DFT results

formula  method  interfacial distance [Å]
Ni (001)/bixbyite-structured In₂O₃ (110) interface  r2SCAN+rVV10  1.66